At the DD-PBE0 on HSE06 geometries level, Mg substituting for Si paired with S substituting for O in quartz (SiO2) in P3_221, No. 154 (charge -1, spin 1/2, about C1 symmetry, nucleus: O with 2 Si at 1.61 Å, 3.45 Å from the atom with the most spin) shows an isotropic ¹⁷O hyperfine constant A_iso of -2.39 MHz, an anisotropic ¹⁷O hyperfine coupling constant b (A∥ = a + 2b) of -0.73 MHz, a ¹⁷O nuclear quadrupole coupling e²Qq/h of -5.53 MHz and a local spin population from Voronoi analysis of 0.006 electrons.
At the PBEsol on HSE06 geometries level, F substituting for O paired with Zr substituting for Al in α-Al2O3 in R-3c, No. 167 (charge -1, spin 1/2, about C1 symmetry, nucleus: O with 3 Al at 1.81 to 1.98 Å and 1 Zr at 2.15 Å, 2.15 Å from the atom with the most spin) shows an isotropic ¹⁷O hyperfine constant A_iso of -3.90 MHz, an anisotropic ¹⁷O hyperfine coupling constant b (A∥ = a + 2b) of -5.88 MHz, a ¹⁷O nuclear quadrupole coupling e²Qq/h of 2.68 MHz and a local spin population from Voronoi analysis of 0.050 electrons.
At the r2SCAN on HSE06 geometries level, W substituting for Hf paired with a native O interstitial in monoclinic HfO2 in P2_1/c, No. 14 (charge -1, spin 1/2, about C1 symmetry, nucleus: O with 1 W at 2.01 Å, 2 Hf at 2.14 to 2.22 Å and 1 O at 2.26 Å, part of the defect, 2.01 Å from the atom with the most spin) (remark: in a test radical the isotropic part was over 25% off the all-electron value) shows an isotropic ¹⁷O hyperfine constant A_iso of -6.25 MHz and an anisotropic ¹⁷O hyperfine coupling constant b (A∥ = a + 2b) of -6.38 MHz.
At the r2SCAN on HSE06 geometries level, F substituting for O paired with Nb substituting for Zr in monoclinic ZrO2 in P2_1/c, No. 14 (charge 0, spin 1, on the O site with 3 Zr at a mean 2.09 Å, about C1 symmetry, nucleus: O with 3 Zr at 2.13 to 2.23 Å and 1 Nb at 2.20 Å, 2.2 Å from the atom with the most spin) (remark: in a test radical the isotropic part was over 25% off the all-electron value) shows an isotropic ¹⁷O hyperfine constant A_iso of -1.89 MHz and an anisotropic ¹⁷O hyperfine coupling constant b (A∥ = a + 2b) of -1.79 MHz.
According to HSE06, F on O's site next to Fe on Ga's site in beta-Ga2O3 in C2/m (charge +1, spin 5/2, on the O site with 3 Ga at a mean 1.91 Å and the Ga site with 6 O at a mean 2.00 Å, about C1 symmetry, nucleus: O with 3 Ga at 1.89 to 2.05 Å and 1 Fe at 2.10 Å, 2.1 Å from the atom with the most spin) has an isotropic ¹⁷O hyperfine constant A_iso of -9.25 MHz, an anisotropic ¹⁷O hyperfine coupling constant b (A∥ = a + 2b) of -2.42 MHz, a ¹⁷O nuclear quadrupole coupling e²Qq/h of -2.48 MHz, a ηQ of 0.49, a local spin population from Voronoi analysis of 0.075 electrons and a s-projected spin magnetization within the atom's PAW sphere of 0.006 electrons.
According to r2SCAN on HSE06 geometries, Na substituting for Mg paired with an interstitial H atom in MgO (charge -1, spin 1/2, about C3v symmetry, nucleus: O with 1 H at 2.00 Å and 6 Mg at 2.05 to 2.19 Å, 2.0 Å from the atom with the most spin) (remark: this charge is never the stable one; in a test radical the isotropic part was over 25% off the all-electron value) has an isotropic ¹⁷O hyperfine constant A_iso of -78.1 MHz and an anisotropic ¹⁷O hyperfine coupling constant b (A∥ = a + 2b) of -16.6 MHz.
At the DD-PBE0 on HSE06 geometries level, Al substituting for Zr paired with F substituting for O in ordered Hf0.5Zr0.5O2 in Pc, No. 7 (polar orthorhombic phase, Hf and Zr in alternate (001) planes, charge +1, spin 1/2, on the O site with 2 Hf and 1 Zr at a mean 2.11 Å, about C1 symmetry, nucleus: O with 1 Al at 1.89 Å, 1 Hf at 2.30 Å and 1 Zr at 2.60 Å, with the most spin) (remark: a lower, rearranged state exists) shows an isotropic ¹⁷O hyperfine constant A_iso of -46.9 MHz, an anisotropic ¹⁷O hyperfine coupling constant b (A∥ = a + 2b) of -107 MHz, a ¹⁷O nuclear quadrupole coupling e²Qq/h of -10.9 MHz and a local spin population from Voronoi analysis of 0.690 electrons.
According to HSE06, Ca on Y's site next to F on O's site in cubic Y2O3 in Ia-3 (charge -1, spin 1/2, on the Y site with 6 O at a mean 2.28 Å, about C1 symmetry, nucleus: O with 4 Y at 2.21 to 2.28 Å, 2.25 Å from the atom with the most spin) has an isotropic ¹⁷O hyperfine constant A_iso of -14.4 MHz, an anisotropic ¹⁷O hyperfine coupling constant b (A∥ = a + 2b) of -3.59 MHz, a local spin population from Voronoi analysis of 0.067 electrons, a s-projected spin magnetization within the atom's PAW sphere of 0.002 electrons and a p-projected spin magnetization within the atom's PAW sphere of 0.014 electrons.